DFT results

With ωB97M-V without VV10//ωB97X-D3(BJ), we obtain for gaseous GeHMe2Cl (name: chlorodimethylgermane) (remark: not checked against measurements) a mean static electronic polarizability of 10.6 Å³.
With ωB97M-V without VV10//ωB97X-D3(BJ), we obtain for gaseous LaH2(NH2) (name: amidodihydridolanthanum) (remark: not checked against measurements) a mean static electronic polarizability of 10.2 Å³.
With ωB97M-V without VV10//ωB97X-D3(BJ), we obtain for gaseous AlCl(OtBu) (name: (tert-butoxo)chloroaluminium) (remark: not checked against measurements) a mean static electronic polarizability of 14.8 Å³.
With ωB97M-V without VV10//ωB97X-D3(BJ), we obtain for gaseous GaH3(C2H4) (name: (ethylene)trihydridogallium) (remark: not checked against measurements) a mean static electronic polarizability of 9.12 Å³.
Calculations on gaseous La(OMe)3 (name: trimethoxolanthanum) with ωB97M-V without VV10//ωB97X-D3(BJ) (remark: not checked against measurements) yield a mean static electronic polarizability of 14.7 Å³.
Calculations on gaseous SnClI (name: chloroiodotin) with ωB97M-V without VV10//ωB97X-D3(BJ) (remark: not checked against measurements) yield a mean static electronic polarizability of 13.9 Å³.
Calculations on gaseous Mo(CO)4(PMe3) (name: tetracarbonyl(trimethylphosphine)molybdenum) with ωB97M-V without VV10//ωB97X-D3(BJ) (remark: not checked against measurements) yield a mean static electronic polarizability of 25.8 Å³.
With ωB97M-V without VV10//ωB97X-D3(BJ), we obtain for gaseous SnHCl (name: chlorohydridotin) (remark: not checked against measurements) a mean static electronic polarizability of 8.72 Å³.
With ωB97M-V without VV10//ωB97X-D3(BJ), we obtain for gaseous OsCl3 (name: osmium trichloride) (remark: not checked against measurements) a mean static electronic polarizability of 12.6 Å³.
Calculations on gaseous SeH (name: selenium monohydride) with ωB97M-V without VV10//ωB97X-D3(BJ) (remark: not checked against measurements) yield a mean static electronic polarizability of 4.32 Å³.
With ωB97M-V without VV10//ωB97X-D3(BJ), we obtain for gaseous Sn(NCO)4 (name: tetrakis(isocyanato)tin) (remark: not checked against measurements) a mean static electronic polarizability of 17.1 Å³.
Calculations on gaseous RuF2 (name: ruthenium difluoride) with ωB97M-V without VV10//ωB97X-D3(BJ) (remark: not checked against measurements) yield a mean static electronic polarizability of 4.79 Å³.